DFT results

r2SCAN+D4 run on Cd2ZnSe3 in P31m, (10-10) surface, 18.8 Å film finished: electron affinity = 4.3 eV
r2SCAN+SOC run on ordered Ba₀.₅Sr₀.₅Ga₂O₄ in P3̄1m, neutral copper interstitial defect, 42-atom cell, from the pure elements (remark: doubtful: it includes the strain energy of another functional's geometry) finished: defect formation energy = 3.8 eV
GGA-PBEsol run on La₃Ir, (100) film, about 11 Å thick finished: density of states within about 0.2 eV of the Fermi level = 1.322 states/eV per atom
vdW-DF2 run on Nb₃Mo₁₃ in Pm3̄m, neutral niobium vacancy, 32-atom cell, Mo-rich (remark: doubtful: it includes the strain energy of another functional's geometry) finished: defect formation energy = 2.4 eV
r²SCAN run on Ru4Al7Sb in P-1, close pair finished: shortest distance between the two Sb atoms = 2.920 Å
HSE run on double perovskite Sr₂InReO₆ finished: calculated band gap = 1.4 eV
r²SCAN run on V2CrCo in P4/mmm (remark: doubtful) finished: lattice constant a = 2.908 Å, lattice constant c = 5.719 Å, density = 7.304 g/cm³, mean distance to the nearest neighbour = 2.500 Å, mean distance from V to its 14 nearest neighbours = 2.671 Å
r2SCAN+SOC run on Ta₂Mo₃(0001) in R3̄m, 9.3 Å film finished: surface energy = 3.7 J/m²